Simulation summary

PtV2S2Se4 in #12 | r²SCAN+D3(BJ) | mean Pt-site bond distance (CN = 4): 2.380 Å
Zr4PtSi4 in #12 | r²SCAN | mean Pt-site bond distance (CN = 4): 2.421 Å